Computed values

We ran DFT-r2SCAN on one impact of a neutral 8 eV He atom on clean (100) surface of tungsten (incident along the normal, on a line that passes 0.53 Å from W at the top and 1.73 Å from W 1.5 Å below the top, slab at 0 K, at the moment of the greatest force on the projectile) (remark: not checked against measurements; one trajectory, not a mean) and found that its potential energy relative to the slab at rest and the projectile at infinity is 6.89 eV.

When one impact of a neutral 25 eV Ar atom on Si(100)-(2×1):F with one F per dimer Si atom (incident along the normal, aimed at a point 0.1 Å from the highest atom, which is F, on a line that passes 0.11 Å from F 1.5 Å above the top and 0.60 Å from Si at the top, slab at 0 K, at the moment of the greatest force on the projectile) is calculated with DFT-r2SCAN (remark: not checked against measurements; one trajectory, not a mean), the potential energy relative to the slab at rest and the projectile at infinity is 11.56 eV.

We ran PBEsol on r²SCAN geometries on one impact of a neutral 66 eV Ar atom on (0001) surface of graphite (incident along the normal, on a line that passes 0.70 Å from C at the top and 0.72 Å from C at the top, slab at 0 K, at the moment of the greatest force on the projectile) (remark: not checked against measurements; one trajectory, not a mean) and found that its potential energy relative to the slab at rest and the projectile at infinity is 25.31 eV.

When one impact of a neutral 6.8 eV Xe atom on clean (111) surface of platinum (θi = 30° from the normal, impact parameters b1 = 0.85 Å and b2 = 1.93 Å (both top-layer Pt), Ts = 0 K, at F_max on the projectile) is calculated with RPBE on r²SCAN geometries (remark: not checked against measurements; one trajectory, not a mean), the potential energy relative to the slab at rest and the projectile at infinity is 4.84 eV.